Calculated properties

Compound  Symmetry  Case  Theory  Result
Al8N2AsP3Sb2  C2  on the lattice of Ga8N2AsP3Sb2  DFT-PBEsol  median energy of the optical transitions 3.971 eV
BaZrGeO5  C2/c  -  r²SCAN+rVV10  median energy of the optical transitions 9.662 eV
orthorhombic Mg2PN3  Cmc2_1, #36  [001] axis strained uniaxially by +1.5%  N12  median energy of the optical transitions 9.137 eV; energy relative to the unstrained cell 1.128 meV/atom; uniaxial stress, positive in tension 2.455 GPa
Li2CuSbS4  Pc  -1% biaxial strain in the (001) plane  DFT-PBEsol  median energy of the optical transitions 4.133 eV; energy relative to the unstrained cell 0.924 meV/atom; mean in-plane stress, positive in tension -0.629 GPa